Computed values

compound  space group  system  theory  mean density of states in a window of roughly ±0.4 eV centred on E_F [states/eV per atom]
ThNiIn  P-62m  Pt(Ni) (next to 3 In and 6 Th), 16.7% Pt doping  DFT-r2SCAN  0.548
Ti2HfCN2  Imm2  -  DFT-PBEsol  0.340
Pt2Al3  P-3m1  -0.8% biaxial strain in the (0001) plane  DFT-PBE  0.184
Ti2NbMoN4  P-3m1  V(Mo)^0, 32-atom supercell  LAK  0.601